crystal & symmetry & case & method & remark & magnetization M [μB/atom] \\
\hline
SrMnRhGe2 & I-4m2 & (100) surface, 8.2 Å film & DFT-HSE06 & - & 0.71 \\
As1 Ba1 Mn2 P1 & I4mm & - & DFT-HSE06 & - & 1.42 \\
Ge1 Hf2 Mn3 (10-10) & P6_3/mmc & t_film = 8.5 Å & DFT-HSE06 & - & 1.54 \\
Mn1 P1 Rb1 (100) & P4/nmm & t_film = 13.4 Å & DFT-r2SCAN & doubtful & 0.91 \\
Cr2 Mn1 O8 Te1 & Cmmm & - & DFT-PBEsol & not the ground state & 0.62 \\
Fe2 Hf3 Si4 (010) & C2/m & t_film = 5.8 Å & HSEsol & - & 0.57 \\
TlFeBr3 & Pnma & (001) surface, 15.1 Å film & DFT-PBEsol & - & 0.80 \\
Ni3 V2 & Cmcm & - & DFT-PBEsol & - & 0.25 \\
Ge1 Mn1 Sr1 (100) & P4/nmm & t_film = 6.0 Å & HSE12 & - & 1.14 \\
Mg1 N2 V1 (11-20) & R-3m & t_film = 5.8 Å & r²SCAN+D3(BJ)-ATM & - & 0.25 \\
Co5 Ir1 Sc6 (010) & Cmmm & t_film = 19.7 Å & BEEF-vdW & - & 0.13 \\
Mn1 Nb1 O6 Zn2 & P1 & - & r²SCANh & - & 0.40 \\
Co1 Pt1 (101) & P4/nmm & t_film = 10.0 Å & DFT-r2SCAN & - & 1.16 \\
Mn2 Zn5 (001) & C2/c & t_film = 10.2 Å & DFT-PBEsol & not the ground state & 0.88 \\
Co2Pt4Ni3 & C2/m & (100) surface, 12.2 Å film & DFT-r2SCAN & - & 0.91 \\
Ge1 Mn2 Si1 Y1 & - & thin film exposing the (100) face, film thickness ~8 Å & DFT-r2SCAN & - & 1.36 \\